{"formula": "low-density amorphous InGaZnO4 (4.75 g/cm³)", "case": "Zn atom (bonded to 3 O; 3.68 Å from the defect) at an O vacancy holding two H (charge 0; as two H on metals; the missing O was bonded to 2 In, 1 Ga and 1 Zn; nearest metals Zn at 2.0 Å, Ga at 2.4 Å, In at 2.5 Å, In at 2.5 Å and Ga at 3.3 Å)", "xc": "r2SCAN", "remark": "not checked against measurements; a learned potential made the glass; with the core hole its sign may differ", "Zn 1s binding energy shift without final-state effects, relative to the Zn average in the defect-free film [eV]": 0.77, "initial-state ΔBE(Zn 1s) vs. the same atom without the defect [eV]": 0.20}